Computed values

Crystal	System	Functional	Remark	Result
polar o-Hf0.5Zr0.5O2 with 6.25% of the cations replaced by Ce	biaxially strained (-3%) (001) film, single Hf15Zr15Ce2O64 SQS, coherent polarization reversal, O-crossing path through Pbcm (cation planes traversed)	LDA	not checked against measurements	ferroelectric switching energy barrier 107.1 meV per formula unit; reaction energy of polarization switching, E_final − E_initial, without dopant rearrangement -0.4 meV per formula unit; Ps = ΔP/2 along the c axis 69.0 μC cm⁻²
otherwise hydrogen-covered (0001) face of 4H-SiC with bilayer steps	reaction SiCl4(g) → SiCl3* + Cl* (dissociative adsorption) at two neighbouring atoms of a step's edge (bare C and bare C), 2.62 nm² simulation cell	rev-vdW-DF2//r²SCAN+rVV10	not checked against measurements	adsorption energy before reaction (negative if bound) -0.35 eV; reaction energy with the separated reactants as the zero of energy, to the product -1.37 eV